Simulation summary

formula  system  method  remark  result
8-formula-unit SrHfO3 perovskite supercell with 1 In substituted for Hf and 1 F for O  lowest arrangement found, stress-free, space group P1  r²SCAN+rVV10  not checked against measurements  effective CN of Hf atoms 6; maximum deviation of hafnium from its ideal crystallographic position 0.11 Å; ⟨In–X⟩ bond length 2.131 Å; d_min of In bonds 2.093 Å; effective CN of In atoms 5.9; maximum deviation of indium from its ideal crystallographic position 0.09 Å
C-doped m-Hf0.5Zr0.5O2 (P21/c), 1.56% of anion sites substituted, with 1.56% compensating O vacancies  stress-free, one quasi-random Hf16Zr16CO62 cell  r²SCAN+rVV10  -  average effective coordination number of Hf 6.6; mean interatomic distance from Hf to its bonded neighbors 2.127 Å; average effective coordination number of Zr 6.6; mean interatomic distance from Zr to its bonded neighbors 2.142 Å; average effective coordination number of O 3.4; mean interatomic distance from O to its bonded neighbors 2.135 Å